Q: What does rev-vdW-DF2 give for Mo((CH3)3CNH)((CH3)3CN)N adsorbed on Mo/N-terminated β-Mo2N(001)?
A: The nearest-neighbor distance from adsorbate Mo to surface Mo is 2.69 Å, the minimum bond length from adsorbed-species nitrogen to surface molybdenum is 1.97 Å, the d_max(C-C) within the adsorbate is 1.54 Å, the longest Mo-N bond length in the adsorbate is 2.14 Å and the longest C-N bond length in the adsorbate is 1.50 Å.

Q: What does rev-vdW-DF2 give for MoO2Cl2 adsorbed on Si-terminated Mo3Si(110) precovered with 17.7 Mo per nm² (surface cell area 1.35 nm²) (remark: an adsorbed state may be short-lived; it may split as it lands)?
A: The nearest-neighbor distance from adsorbate Mo to surface Mo is 2.67 Å, the minimum bond length from adsorbed-species chlorine to surface molybdenum is 2.39 Å, the minimum bond length from adsorbed-species oxygen to surface molybdenum is 1.85 Å, the longest Mo-Cl bond length in the adsorbate is 2.60 Å and the longest Mo-O bond length in the adsorbate is 2.14 Å.

Q: What does rev-vdW-DF2 give for Mo(CO)2(ads) on C-precovered Mo(110) with an C areal density of 11.6 × 10^14 cm⁻² (surface cell area 1.12 nm²) (remark: the surface itself rearranges; the layer rearranges into a lower form than its reference; the layer has a lower arrangement that the search missed; the search may have missed a lower arrangement of the layer; may include a further rebuilding of the surface)?
A: The nearest-neighbor distance from adsorbate Mo to surface Mo is 2.63 Å, the minimum bond length from adsorbed-species carbon to surface molybdenum is 1.94 Å, the minimum bond length from adsorbed-species oxygen to surface molybdenum is 2.04 Å, the longest Mo-C bond length in the adsorbate is 2.22 Å, the molybdenum–oxygen bond length in the adsorbate is 2.22 Å and the longest C-O bond length in the adsorbate is 1.33 Å.